{"compound": "Fe9Co7", "space_group": "Pm-3m, cubic", "system": "Zn at the Fe position (next to 8 Fe), substitution level 1/18", "method": "SevenNet-0 (machine-learned potential)", "substitution energy [eV]": 0.21}
{"compound": "ScBi2SbTe6", "system": "Ga at the Bi position (site 2 of 2) in a sheet, substitution level 1/4", "method": "WC", "remark": "doubtful: it includes the strain energy of another functional's geometry", "substitution energy [eV]": 0.33}
{"compound": "Nb2TaCN2", "space_group": "I4mm, tetragonal", "system": "S at the N position (next to 2 Nb and 4 Ta), substitution level 1/10", "method": "r2SCAN", "substitution energy [eV]": 1.73}
{"compound": "CoPdSi", "space_group": "P-62m, hexagonal", "system": "Al at the Si position (next to 6 Co and 3 Pd), substitution level 1/9", "method": "r2SCAN", "remark": "doubtful: it includes the strain energy of another functional's geometry", "substitution energy [eV]": 0.56}
{"compound": "chalcopyrite zinc germanium diarsenide", "system": "S at the As position, substitution level 1/16", "method": "MACE-MPA-0 (machine-learned potential)", "substitution energy [eV]": -0.25}
{"compound": "MoSeTe", "space_group": "Pm, monoclinic", "system": "Cl at the Se position (site 1 of 4), substitution level 1/8", "method": "r²SCAN+D3(BJ)", "substitution energy [eV]": -0.66}
{"compound": "InGa3As2Sb2", "space_group": "P3m1, trigonal", "system": "Al at the Ga position (site 3 of 3), biaxial ε∥ = +1.6% on (0001), doping level 1/12", "method": "PBE", "substitution energy [eV]": -0.18}
{"compound": "NbWS3Te", "space_group": "P3m1, trigonal", "system": "Bi at the Te position, +0.8% biaxial strain in the (0001) plane (indexed on the ordered cell), 1 in 4", "method": "LDA", "remark": "doubtful: it includes the strain energy of another functional's geometry", "substitution energy [eV]": 1.41}
{"compound": "rhombohedral arsenic", "system": "substitutional Sn dopant, substitution level 1/32", "method": "PBE+D3(BJ)", "remark": "doubtful: it includes the strain energy of another functional's geometry", "substitution energy [eV]": 0.07}
{"compound": "Si2CGe", "space_group": "P3m1, trigonal", "system": "Ga at the Si position (3-fold site), substitution level 1/18", "method": "PW91", "remark": "doubtful: it includes the strain energy of another functional's geometry", "substitution energy [eV]": -1.17}
{"compound": "Bi2RuFeO6", "space_group": "R3, rhombohedral", "system": "Si at the Bi position (site 2 of 2), substitution level 1/6", "method": "PBE", "remark": "not the ground state; doubtful", "substitution energy [eV]": -1.44}
{"compound": "TiMoCo", "space_group": "Ima2, orthorhombic", "system": "Ni at the Co position, substitution level 1/8", "method": "PET-OMat-S (machine-learned potential)", "substitution energy [eV]": 0.01}
{"compound": "Ir2Pd", "space_group": "I4/mmm, tetragonal", "system": "Ag at the Ir position, substitution level 1/18", "method": "PBE", "substitution energy [eV]": 1.11}
{"compound": "titanium(IV) oxide", "space_group": "P3121, trigonal", "system": "F at the O position, substitution level 1/18", "method": "r²SCAN+D3(BJ)-ATM", "remark": "doubtful: it includes the strain energy of another functional's geometry", "substitution energy [eV]": 0.77}
{"compound": "gallium monophosphide", "system": "As at the P position, substitution level 1/16", "method": "LDA", "substitution energy [eV]": 0.18}
{"compound": "TiTaAl2", "space_group": "Cmmm", "system": "Hf substituting for Ta, 1 in 9", "method": "PET-MAD-S 1.6 (machine-learned potential)", "substitution energy [eV]": -0.21}